We ran PBEsol on CoRh₂Ir (I4̄m2) and found that its volume is 13 Å³ per atom. We ran r²SCAN on GaPOSeS₂ (P1) and found that its static dielectric constant is 7. When Nb₅Ru (Cmmm) is calculated with r²SCAN, the density of states within about 0.2 eV of the Fermi level is 0.733 states/eV per atom. We ran AM05 on TaWTiRu (F4̄3m) and found that its volume is 15 Å³ per atom. When GaAlNP (Cc) is calculated with PBEsol, the formation energy is -0.6 eV per atom. We ran SCAN+rVV10 on LiS8 (P-1) (at 4.5 GPa) and found that its volume is 18 Å³ per atom. We ran PET-OMAD-S (machine-learned potential) on SrMg₂InSn (I4mm) (+1.8% shear strain between [110] and [001]) and found that its lowest optical phonon at the zone centre (negative if imaginary) is 64.49 cm⁻¹. When Cu₂CdSnSSe₃ (Cm) (+3% uniaxial strain along [010]) is calculated with MACE-MPA-0 (machine-learned potential), the volume is 25 Å³ per atom.